crystal & symmetry & theory & remark & result & lab value \\
\hline
BaMgCu & P4/nmm & HSE12s & - & electronic density of states near the Fermi level (within about 0.4 eV) 0.687 states/eV per atom & - \\
ordered Mo$_{0.75}$W$_{0.25}$O$_2$ & Pm-3m & PBEsol+SOC & doubtful: a missing or small moment may come from starting with too little spin, or none & electronic density of states near the Fermi level (within about 0.4 eV) 0.478 states/eV per atom; largest on-site spin moment 1.713 Bohr magnetons; largest orbital moment magnitude on any atom 0.080 Bohr magnetons & - \\
W3HfSe4Te4 & Pmm2 & hybrid DFT (HSE06) & - & electronic density of states near the Fermi level (within about 0.4 eV) 0.216 states/eV per atom & - \\
SrRu2GeAs & I4mm & DFT (r2SCAN) & - & electronic density of states near the Fermi level (within about 0.4 eV) 0.465 states/eV per atom & - \\
TiZn$_2$Ge & C2/m & optB86b-vdW & - & electronic density of states near the Fermi level (within about 0.4 eV) 0.380 states/eV per atom & - \\
L12 Ni3Co & Pm-3m & DFT (r2SCAN) & - & electronic density of states near the Fermi level (within about 0.4 eV) 1.009 states/eV per atom; DOS spin polarization near E$_F$ -74.74 %; largest on-site spin moment 1.946 Bohr magnetons & Ni3Co (Fm-3m): ordered moment = 1.9 μB (for Co, neutron diffraction) \\
Ti2Mo2Se5Te3 & P3m1 & rVV10 & - & electronic density of states near the Fermi level (within about 0.4 eV) 0.429 states/eV per atom & - \\
CoAl2 & P4/mmm & DFT (LDA) & - & electronic density of states near the Fermi level (within about 0.4 eV) 0.438 states/eV per atom; modulus of rigidity (Hill average) 81.83 GPa; Hill Young's modulus E$_H$ 205.2 GPa; ω$_{max}$(Γ) of the simulation cell 427.4 cm-1; isotropic Poisson ratio (VRH) 0.254; speed of sound (longitudinal, polycrystalline) 7.516 km s⁻¹ & - \\
Pd2InHf & Cmmm & MS0 & - & electronic density of states near the Fermi level (within about 0.4 eV) 0.454 states/eV per atom & - \\
BaZnGe & P4/nmm & hybrid DFT (HSE06) & - & electronic density of states near the Fermi level (within about 0.4 eV) 0.143 states/eV per atom & - \\
BaAuGe$_3$ & I4mm & r2SCAN+SOC & - & electronic density of states near the Fermi level (within about 0.4 eV) 0.249 states/eV per atom & - \\
ScCo3Al4 & Im-3m & PBEsol+SOC & - & electronic density of states near the Fermi level (within about 0.4 eV) 0.917 states/eV per atom; largest on-site spin moment 0.237 Bohr magnetons; largest orbital moment magnitude on any atom 0.019 Bohr magnetons & - \\
HfNb3PdIn & P1 & r2SCAN+SOC & - & electronic density of states near the Fermi level (within about 0.4 eV) 0.763 states/eV per atom & - \\
V$_6$CN$_5$ & P-3m1 & mBEEF & - & electronic density of states near the Fermi level (within about 0.4 eV) 0.786 states/eV per atom & - \\
HfMnCu$_3$Zn & R3m & hybrid DFT (HSE06) & not the ground state & electronic density of states near the Fermi level (within about 0.4 eV) 0.410 states/eV per atom; DOS spin polarization near E$_F$ -65.45 %; ω$_{max}$(Γ) of the simulation cell 330.4 cm-1; largest on-site spin moment 4.165 Bohr magnetons & - \\
AuSn & I4/mmm & WC & - & electronic density of states near the Fermi level (within about 0.4 eV) 0.451 states/eV per atom & - \\